{"formula": "Cd₃Zn₅S₆Te₂", "sg": "P3m1, #156", "case": "+1.6% biaxial strain in the (0001) plane, other dimensions held", "xc": "HSE", "theoretical energy gap [eV]": 1.2}